DFT results

| crystal | system | functional | remark | d_min(Mo–Mo) [angstrom] | longest Mo–Mo bond length [angstrom] | r(Mo_surf–O_ads) [angstrom] | r(Mo_surf–W_ads) [angstrom] | r(Mo_surf–Cl_ads) [angstrom] |
|---|---|---|---|---|---|---|---|---|
| clean Mo(110) | surface Mo atom (bonded to 10 Mo, and to O, W and Cl of the adsorbate; level with the adsorbate-free surface's top heavy atom; one of 2 alike) beside intact adsorbed WOCl4, coverage 0.89 per nm² | r²SCAN+rVV10 | partly dissociated, with a bond stretched by over 18%; at best metastable, as a reacted form is lower | 2.59 | 3.39 | 2.14 | 2.52 | 2.66 |